Q: What does PBE give for Al3Sc5N8 [#6] (Pm chemical order, 33% hetero-pairs)?
A: The E_f is -1.57 eV atom⁻¹.

Task: estimate the revPBE result for Ta2YLuO8 [#5] (remark: doubtful: it includes the strain energy of another functional's geometry).
Answer: E_f -3.17 eV atom⁻¹

Q: What does PBE+rVV10L give for In4Se3S [#156] (remark: doubtful: it includes the strain energy of another functional's geometry)?
A: The E_f is -0.49 eV atom⁻¹.

Task: estimate the PET-OMAD-S (machine-learned potential) result for Ga2PAs [Ima2].
Answer: E_f -0.35 eV atom⁻¹

Task: estimate the PET-OMAD-S+D3(BJ) (machine-learned potential) result for Al4GaScN6 [#8].
Answer: E_f -1.41 eV atom⁻¹

Task: estimate the LAK result for SnHfSi2O8 [#3] (remark: doubtful: it includes the strain energy of another functional's geometry).
Answer: E_f -2.72 eV atom⁻¹

Task: estimate the LDA result for TaNbSe5 [I4mm] (remark: doubtful: it includes the strain energy of another functional's geometry).
Answer: E_f -0.17 eV atom⁻¹

Task: estimate the LDA result for Zn4CdSnO6 [#146].
Answer: E_f -1.55 eV atom⁻¹

Q: What does WC give for NbScBa2O6 [#123] (remark: doubtful: it includes the strain energy of another functional's geometry)?
A: The E_f is -3.17 eV atom⁻¹.

Task: estimate the PBEsol result for ScInAl2O6 [Cm].
Answer: E_f -2.85 eV atom⁻¹

Q: What does PBE give for Zn2CdMgS4 [#6]?
A: The E_f is -0.91 eV atom⁻¹.

Q: What does PBE+D3(BJ) give for Bi6PbSe10 [#166]?
A: The E_f is -0.42 eV atom⁻¹.

Task: estimate the PBE+U result for CsGe3VO9 [#188].
Answer: E_f -2.16 eV atom⁻¹

As measured, BaZrO3 (Pm-3m) has a formation enthalpy of -1779.5 kJ/mol (298 K).
Task: estimate the PBE result for cubic barium zirconate.
Answer: E_f -3.29 eV atom⁻¹

Q: What does PBEsol give for SrCaFeNbO6 [F-43m]?
A: The E_f is -2.62 eV atom⁻¹.

Q: What does PBEsol give for Cu3MgO4 [#156]?
A: The E_f is -1.01 eV atom⁻¹.